DFT results

## amorphous Al2O3 with 7.2 OH per nm², reaction O-H* + B2H6 → O-B2H5* + H2, 1.11 nm² cell
rev-vdW-DF2//r2SCAN+rVV10 results
remark: r2SCAN+rVV10 missed its lab check on barriers; a higher saddle may lie on the way; one patch of a glass that a learned potential made; other bonds change too; the slab has a lower form
transition-state energy (relative to the separated reactants): 0.31 eV

## W (110), bare, reaction Hf(NMe2)4 → C8H23HfN4* + H* (by C-H scission; Hf(NMe2)4 = tetrakis(dimethylamido)hafnium) at a full inhibitor layer of chlorotrimethylsilane (bound by SiMe3Cl → SiC3H9* + Cl*; 2.0 per nm²), 1.48 nm² cell
rev-vdW-DF2//r2SCAN+rVV10 results
remark: not checked against measurements; the inhibitors move aside, over an unknown barrier
transition-state energy (relative to the separated reactants): 0.14 eV
activation barrier (from the adsorbed state): 0.97 eV
shift of the transition-state energy by the inhibitor (inhibited less uninhibited surface, each at its best site): 3.18 eV

## amorphous Si3N4 with surface densities of 4.3 NH2 and 4.3 NH per nm², reaction N-H* + Ru(tmm)(CO)3 → N-Ru(CO)3(tmm·H)* (Ru(tmm)(CO)3 = tricarbonyl(trimethylenemethane)ruthenium) at a full inhibitor layer of 1,2,4-triazole (bound by triazole + NH2* → C2H2N3* + NH3; 3.4 per nm²), less one molecule per cell,, 1.16 nm² cell
optB88-vdW//r2SCAN+rVV10 results
remark: not checked against measurements; its edge-sharing tetrahedra may be unusually reactive; one patch of a glass that a learned potential made; the slab has a lower form
transition-state energy (relative to the separated reactants): 0.86 eV
activation barrier (from the adsorbed state): 1.82 eV
shift of the transition-state energy by the inhibitor (inhibited less uninhibited surface, each at its best site): 0.73 eV
reaction energy (from the separated reactants to the adsorbed products): 0.11 eV

## amorphous SiO2 surface with an OH density of 4.1 nm⁻², reaction [C2H3O2]* + HfCp(OMe)3 → OMe* + [C2H3O2]Hf(C5H5)(OMe)2 (HfCp(OMe)3 = (cyclopentadienyl)trimethoxohafnium) at a full inhibitor layer of acetic acid (bound by AcOH + OH* → C2H3O2* + H2O; 3.4 per nm²), 1.45 nm² cell
rev-vdW-DF2//r2SCAN+rVV10 results
remark: not checked against measurements; one patch of a glass that a learned potential made; the slab has a lower form
transition-state energy (relative to the separated reactants): 0.15 eV
activation barrier (from the adsorbed state): 0.80 eV
reaction energy (from the separated reactants to the adsorbed products): -1.16 eV
reaction energy (from the separated reactants to the separated products): -0.37 eV

## Ru (0001), bare, reaction [C4H10O3P]H* + HfCp(NMe2)3 → [C4H10O3P]Hf(C5H5)(NMe2)2* + HNMe2 (HfCp(NMe2)3 = (cyclopentadienyl)tris(dimethylamido)hafnium) at a full inhibitor layer of butylphosphonic acid (bound by BuPO3H2 → PC4H10O3* + ½ H2; 5.7 per nm²), 1.57 nm² cell
r2SCAN+rVV10 results
remark: not checked against measurements; from a constrained structure, not a true saddle; its electronic state is in doubt; the reference layer relaxed to a lower form
transition-state energy (relative to the separated reactants): 5.58 eV
activation barrier (from the adsorbed state): 6.22 eV

## bare TiN(100) slab, reaction MoCp2H2 → MoH2(C5H5)* + C5H5* (MoCp2H2 = bis(cyclopentadienyl)dihydridomolybdenum) at a full inhibitor layer of aniline (bound by aniline → C6H6N* + ½ H2; 4.5 per nm²), 1.78 nm² cell
r2SCAN+rVV10 results
remark: not checked against measurements; from a constrained structure, not a true saddle; the inhibitors move aside, over an unknown barrier
transition-state energy (relative to the separated reactants): 3.99 eV
shift of the transition-state energy by the inhibitor (inhibited less uninhibited surface, each at its best site): 6.06 eV

## Mo (110), bare, reaction [C4H7O]* + Hf(NMe2)4 → NMe2* + [C4H7O]Hf(NMe2)3* (Hf(NMe2)4 = tetrakis(dimethylamido)hafnium) at a full inhibitor layer of butanal (bound by butanal → C4H7O* + ½ H2; 5.9 per nm²), less one molecule per cell,, 1.54 nm² cell
rev-vdW-DF2//r2SCAN+rVV10 results
remark: not checked against measurements; from a constrained structure, not a true saddle
transition-state energy (relative to the separated reactants): 3.68 eV
activation barrier (from the adsorbed state): 4.31 eV

## amorphous WO3 with 4.1 OH per nm² (a model of tungsten's native oxide), reaction Ru(cymene)(chd) → Ru(cymene)* + chd (Ru(cymene)(chd) = (1,3-cyclohexadiene)(p-cymene)ruthenium), 1.46 nm² cell
r2SCAN+rVV10 results
remark: this method missed its lab check on barriers; a lower path may exist; from a constrained structure, not a true saddle; one patch of a glass that a learned potential made
transition-state energy (relative to the separated reactants): 0.76 eV

## amorphous HfO2 with 6.7 OH per nm², reaction [CH3O3S]* + HfCl4 → Cl* + [CH3O3S]HfCl3* at a full inhibitor layer of methanesulfonic acid (bound by MeSO3H + OH* → CH3SO3* + H2O; 4.2 per nm²), less one molecule per cell,, 1.19 nm² cell
ωB97M-V//r2SCAN+rVV10 results
remark: not checked against measurements; one patch of a glass that a learned potential made; other bonds change too; the reference layer relaxed to a lower form
transition-state energy (relative to the separated reactants): -0.58 eV
activation barrier (from the adsorbed state): 0.81 eV
reaction energy (from the separated reactants to the adsorbed products): -1.05 eV

## porous carbon-doped oxide (SiCOH) with a methyl-to-silicon ratio of 2:3 (Si27C18O45H54 supercell), reaction Si-O + H2O → Si-OH + H-O of one molecule with one Si-O bond, mean over 3 typical bonds
rev-vdW-DF2 on r2SCAN+rVV10 geometries results
remark: barely checked against measurements; the glass is a bond-switching model; probably about 0.2 eV too low, to judge by coupled cluster on molecules
transition-state energy (relative to the free gas and the empty glass): 1.33 eV
activation barrier (from the molecule's lowest state beside the bond): 1.65 eV

## non-crystalline SiC hydrogenated to 42 at.% H (cell formula Si40C44H60), reaction Si-C + H2O → Si-OH + H-C of one molecule with one Si-C bond, at one 1.9 Å bond picked for a low transition state, with the attacked Si bonded to 4 C, and the leaving C to 4 Si at angles of 86°, 121° and 122° to the bond
rev-vdW-DF2 on r2SCAN+rVV10 geometries results
remark: barely checked against measurements; the glass is a bond-switching model; probably about 0.2 eV too low, to judge by coupled cluster on molecules
transition-state energy (relative to the free gas and the empty glass): 1.14 eV
activation barrier (from the molecule's lowest state beside the bond): 1.34 eV

## Cu (111), bare, reaction MoO2Cl2 → MoO2Cl* + Cl* at a full inhibitor layer of ethanol (bound by EtOH → C2H5O* + ½ H2; 4.7 per nm²), less one molecule per cell,, 1.48 nm² cell
optB88-vdW//r2SCAN+rVV10 results
remark: not checked against measurements; the inhibitors move aside, over an unknown barrier
transition-state energy (relative to the separated reactants): -1.26 eV
activation barrier (from the adsorbed state): 0.14 eV
shift of the transition-state energy by the inhibitor (inhibited less uninhibited surface, each at its best site): -0.47 eV
reaction energy (from the separated reactants to the adsorbed products): -1.39 eV